Calculated properties

According to r2SCAN, intermetallic Ba2Sr6Ca3 (Immm) has a mean Bader basin volume (Ba) of 46.8 Å³, a mean Bader basin volume (Sr) of 49.5 Å³ and a mean Bader basin volume (Ca) of 77.8 Å³. According to r2SCAN+rVV10, PdRh2Te6 (P-31m) has a mean Bader basin volume (Pd) of 18.4 Å³, a mean Bader basin volume (Rh) of 17.7 Å³ and a mean Bader basin volume (Te) of 27.3 Å³. At the r2SCAN level, intermetallic VZn5 (Cmmm) shows a mean Bader basin volume (V) of 12.0 Å³ and a mean Bader basin volume (Zn) of 14.4 Å³. At the r2SCAN+rVV10 level, strontium aluminum antimonide (SrAl2Sb2) (R-3m) shows a mean Bader basin volume (Sr) of 20.7 Å³, a mean Bader basin volume (Al) of 12.9 Å³ and a mean Bader basin volume (Sb) of 48.3 Å³. According to r2SCAN, intermetallic Sr3Pd2Sn2 (Pbcm) has a mean Bader basin volume (Sr) of 21.2 Å³, a mean Bader basin volume (Pd) of 28.3 Å³ and a mean Bader basin volume (Sn) of 38.1 Å³. According to r2SCAN, fergusonite YbNbO4 has a mean Bader basin volume (Yb) of 11.6 Å³, a mean Bader basin volume (Nb) of 9.5 Å³ and a mean Bader basin volume (O) of 12.6 Å³. According to r2SCAN, chromium cobalt arsenide (CrCoAs) (P-62m) has a mean Bader basin volume (Cr) of 10.7 Å³, a mean Bader basin volume (Co) of 11.9 Å³ and a mean Bader basin volume (As) of 17.3 Å³. At the r2SCAN level, intermetallic YScCu (Pnma) shows a mean Bader basin volume (Y) of 18.9 Å³, a mean Bader basin volume (Sc) of 14.4 Å³ and a mean Bader basin volume (Cu) of 33.6 Å³. According to r2SCAN, Cu2O3 (Fdd2) has a mean Bader basin volume (Cu) of 8.6 Å³ and a mean Bader basin volume (O) of 10.6 Å³. At the r2SCAN level, intermetallic Sc5RuGa2 (Pbam) shows a mean Bader basin volume (Sc) of 12.7 Å³, a mean Bader basin volume (Ru) of 34.0 Å³ and a mean Bader basin volume (Ga) of 30.2 Å³. At the r2SCAN+rVV10 level, C4H6F4O2 (P2_1/c) shows a mean Bader basin volume (C) of 5.7 Å³, a mean Bader basin volume (H) of 4.4 Å³, a mean Bader basin volume (O) of 14.9 Å³ and a mean Bader basin volume (F) of 13.9 Å³. At the r2SCAN+rVV10 level, barium phosphide (Ba3P2) (I-42d) shows a mean Bader basin volume (Ba) of 30.7 Å³ and a mean Bader basin volume (P) of 41.3 Å³. According to r2SCAN, Hf4VZn3 (P4/mmm) has a mean Bader basin volume (Hf) of 17.2 Å³, a mean Bader basin volume (V) of 18.0 Å³ and a mean Bader basin volume (Zn) of 19.0 Å³. According to r2SCAN+rVV10, CsBiHgTe3 (Cmcm) has a mean Bader basin volume (Cs) of 38.8 Å³, a mean Bader basin volume (Bi) of 25.9 Å³, a mean Bader basin volume (Hg) of 26.8 Å³ and a mean Bader basin volume (Te) of 44.0 Å³. At the r2SCAN level, intermetallic CaRh3Sn2 (P6/mmm) shows a mean Bader basin volume (Ca) of 14.9 Å³, a mean Bader basin volume (Rh) of 22.0 Å³ and a mean Bader basin volume (Sn) of 18.8 Å³. According to r2SCAN+rVV10, Tl3AtF2 (P2_1/m) has a mean Bader basin volume (Tl) of 29.4 Å³, a mean Bader basin volume (At) of 48.9 Å³ and a mean Bader basin volume (F) of 14.7 Å³. At the r2SCAN level, lanthanum zinc germanide (La4Zn5Ge6) (Cmc2_1) shows a mean Bader basin volume (La) of 22.7 Å³, a mean Bader basin volume (Zn) of 17.1 Å³ and a mean Bader basin volume (Ge) of 26.4 Å³. According to r2SCAN+rVV10, potassium scandium chloride (K2ScCl5) (Pnma) has a mean Bader basin volume (K) of 21.9 Å³, a mean Bader basin volume (Sc) of 9.5 Å³ and a mean Bader basin volume (Cl) of 32.3 Å³. At the r2SCAN level, Bi2TeO6 (Cmce) shows a mean Bader basin volume (Bi) of 17.8 Å³, a mean Bader basin volume (Te) of 8.6 Å³ and a mean Bader basin volume (O) of 12.8 Å³. According to r2SCAN+rVV10, Sb4Se3SI4 (Pm) has a mean Bader basin volume (Sb) of 24.0 Å³, a mean Bader basin volume (Se) of 29.3 Å³, a mean Bader basin volume (S) of 26.8 Å³ and a mean Bader basin volume (I) of 41.9 Å³. According to r2SCAN, intermetallic Sr8Cu2Au (C2/m) has a mean Bader basin volume (Sr) of 38.7 Å³, a mean Bader basin volume (Cu) of 55.0 Å³ and a mean Bader basin volume (Au) of 61.2 Å³. According to r2SCAN, Ac4O4(PO4)Cl (Pmn2_1) has a mean Bader basin volume (Ac) of 22.9 Å³, a mean Bader basin volume (P) of 2.8 Å³, a mean Bader basin volume (O) of 15.4 Å³ and a mean Bader basin volume (Cl) of 33.0 Å³. According to r2SCAN, intermetallic Y2RhPt (Fm-3m) has a mean Bader basin volume (Y) of 14.4 Å³, a mean Bader basin volume (Rh) of 25.3 Å³ and a mean Bader basin volume (Pt) of 27.9 Å³. At the r2SCAN level, Cd2OS (Cmc2_1) shows a mean Bader basin volume (Cd) of 17.8 Å³, a mean Bader basin volume (O) of 14.8 Å³ and a mean Bader basin volume (S) of 25.6 Å³. At the r2SCAN level, ordered MgRuSn0.5Ge0.5 (P4mm) shows a mean Bader basin volume (Mg) of 6.7 Å³, a mean Bader basin volume (Ru) of 21.2 Å³, a mean Bader basin volume (Sn) of 30.7 Å³ and a mean Bader basin volume (Ge) of 25.2 Å³. According to r2SCAN, niobium ruthenium silicide (Nb2Ru5Si) (Pbam) has a mean Bader basin volume (Nb) of 11.8 Å³, a mean Bader basin volume (Ru) of 15.8 Å³ and a mean Bader basin volume (Si) of 11.6 Å³. According to r2SCAN, Mn2VAl (P4/mmm) has a mean Bader basin volume (Mn) of 15.6 Å³, a mean Bader basin volume (V) of 12.2 Å³ and a mean Bader basin volume (Al) of 12.3 Å³. According to r2SCAN, intermetallic SrPt2Al9 (I4_1/amd) has a mean Bader basin volume (Sr) of 18.5 Å³, a mean Bader basin volume (Pt) of 35.0 Å³ and a mean Bader basin volume (Al) of 13.2 Å³. At the r2SCAN level, intermetallic PtCu3Au (C2/c) shows a mean Bader basin volume (Pt) of 17.8 Å³, a mean Bader basin volume (Cu) of 10.8 Å³ and a mean Bader basin volume (Au) of 17.4 Å³. According to r2SCAN, ZrTi2Ni2Pd2As4 (Pm) has a mean Bader basin volume (Zr) of 13.5 Å³, a mean Bader basin volume (Ti) of 10.5 Å³, a mean Bader basin volume (Ni) of 13.0 Å³, a mean Bader basin volume (Pd) of 17.5 Å³ and a mean Bader basin volume (As) of 20.3 Å³. At the r2SCAN level, intermetallic Mn3CoNi12 (P4/mmm) shows a mean Bader basin volume (Mn) of 10.0 Å³, a mean Bader basin volume (Co) of 10.4 Å³ and a mean Bader basin volume (Ni) of 11.3 Å³. At the r2SCAN level, yttrium silver scandium sulfide (Y2Ag3ScS6) (C2/m) shows a mean Bader basin volume (Ag) of 21.6 Å³, a mean Bader basin volume (Y) of 14.2 Å³, a mean Bader basin volume (Sc) of 10.4 Å³ and a mean Bader basin volume (S) of 26.9 Å³.